First-principles data

intermetallic Au2CuZn4 in R-3m was studied in r2SCAN, where its a equals 4.302 angstrom, its cell length c equals 20.65 angstrom, its density equals 10.82 g/cm3, its mean distance to the closest neighbouring atom equals 2.586 angstrom and its min. internuclear distance equals 2.576 angstrom.